Computed values

DFT (PBE) predicts that In3SbP2 (space group I-4m2) (-1% biaxial strain in the (110) plane) has a strain normal to the (110) plane of 1.082 %.

r2SCAN meta-GGA predicts that ScSi2NbO8 (space group I-4m2) (-3.6% biaxial strain in the (110) plane) has a strain normal to the (110) plane of 4.158 %.

DFT (PBE) gives In1 P1 Pt5 (space group P4/mmm) (+0.5% equibiaxial strain in (110)) a strain normal to the (110) plane of -0.357 %.

DFT-LDA predicts that Ba2 F2 Ga1 O4 Sc1 (space group I4/mmm) (+1% equibiaxial strain in (110)) has a strain normal to the (110) plane of -0.745 %.

DFT (PBE) gives Al1 N2 Sc1 (space group P4/mmm) (-1% equibiaxial strain in (110)) a strain normal to the (110) plane of 0.672 %.

DFT (PBE) predicts that Ba2 O6 Ti1 Zr1 (space group P4mm) (-1.5% equibiaxial strain in (110)) has a strain normal to the (110) plane of 0.965 %.

DFT (PBEsol) gives strontium titanate (SrTiO<sub>3</sub>) (space group P4/mbm) (-0.8% equibiaxial strain in (110)) a strain normal to the (110) plane of 0.489 %.

r2SCAN meta-GGA predicts that HfNb2N3 (space group I4/mmm) (+1.5% biaxial strain in the (110) plane) has a strain normal to the (110) plane of -0.563 %.

DFT-LDA gives Cd1 Hg2 Mg2 Te5 (space group I-4m2) (+1.5% equibiaxial strain in (110)) a strain normal to the (110) plane of -2.083 %.

DFT (PBEsol) gives Ruddlesden-Popper barium orthostannate (+1.5% equibiaxial strain in (110)) a strain normal to the (110) plane of -1.060 %.

DFT (PBE) gives Hf1 O8 Ti1 Zr2 (space group I-42m) (+1.5% equibiaxial strain in (110)) a strain normal to the (110) plane of -1.911 %.

DFT (PBEsol) predicts that N2 Ti1 Zr1 (space group P4/mmm) (+1% equibiaxial strain in (110)) has a strain normal to the (110) plane of -0.366 %.

DFT (PBE) predicts that Ba1 F4 Pd1 (space group I4/mcm) (-0.75% equibiaxial strain in (110)) has a strain normal to the (110) plane of 0.732 %.

DFT (PBE) predicts that C2 Cd2 Co3 Ni3 (space group P4mm) (+0.5% equibiaxial strain in (110)) has a strain normal to the (110) plane of -0.471 %.

r2SCAN meta-GGA predicts that Mo1 N1 Ta1 (space group P4/nmm) (-2.25% equibiaxial strain in (110)) has a strain normal to the (110) plane of 1.282 %.

DFT (PBE) gives O6 Re1 W1 (space group P4/mmm) (-3% equibiaxial strain in (110)) a strain normal to the (110) plane of 2.384 %.

DFT-LDA gives Pb2 S1 Se1 (space group P4/mmm) (+1.2% equibiaxial strain in (110)) a strain normal to the (110) plane of -0.199 %.

DFT (PBEsol) predicts that TiCrN2 (space group P4/mmm) (-1.2% biaxial strain in the (110) plane) has a strain normal to the (110) plane of 0.513 %.

DFT (PBEsol) gives Cu1 Ni2 Zn3 (space group P4/mmm) (+2% equibiaxial strain in (110)) a strain normal to the (110) plane of -2.249 %.

DFT (PBEsol) predicts that Mn2 Pd5 Pt1 (space group P4/mmm) (+0.8% equibiaxial strain in (110)) has a strain normal to the (110) plane of -0.644 %.

DFT (PBE) gives CuAu-ordered Ga<sub>2</sub>SbAs (-0.8% equibiaxial strain in (110)) a strain normal to the (110) plane of 0.724 %.

DFT (PBEsol) predicts that Al1 In1 Sb2 (space group P-4m2) (+1% equibiaxial strain in (110)) has a strain normal to the (110) plane of -1.049 %.

r2SCAN meta-GGA gives TlSe-type InGaSe<sub>2</sub> (space group I4/mcm) (+0.75% equibiaxial strain in (110)) a strain normal to the (110) plane of -0.626 %.

DFT (PBEsol) predicts that Ge1 In4 La3 (space group I4/mcm) (+1.5% equibiaxial strain in (110)) has a strain normal to the (110) plane of -1.975 %.

DFT-LDA gives Hf3 O8 Zr1 (space group P-4m2) (+1.6% equibiaxial strain in (110)) a strain normal to the (110) plane of -0.675 %.

DFT (PBE) predicts that BaSrHf2O6 (space group I-42m) (+2% biaxial strain in the (110) plane) has a strain normal to the (110) plane of -1.015 %.

DFT (PBEsol) predicts that As1 Ba1 Mn1 P1 (space group I4/mmm) (+0.8% equibiaxial strain in (110)) has a strain normal to the (110) plane of -0.335 %.

r2SCAN meta-GGA gives rutile SnO2 (space group P42/mnm) (-1% biaxial strain in the (110) plane) a strain normal to the (110) plane of 0.392 %.

DFT (PBEsol) predicts that Co3 Ni3 Pd1 Zn1 (space group P4mm) (-1.5% equibiaxial strain in (110)) has a strain normal to the (110) plane of 1.817 %.

DFT (PBEsol) predicts that Al1 Nb1 O6 Pb2 (space group P4/mmm) (+1.2% equibiaxial strain in (110)) has a strain normal to the (110) plane of -0.840 %.

DFT (PBEsol) gives HZO (HfZrO<sub>4</sub>) (space group P-4m2) (+0.8% equibiaxial strain in (110)) a strain normal to the (110) plane of -0.329 %.

r2SCAN meta-GGA predicts that Cd2 O1 S1 (space group P4/mmm) (-1% equibiaxial strain in (110)) has a strain normal to the (110) plane of 0.942 %.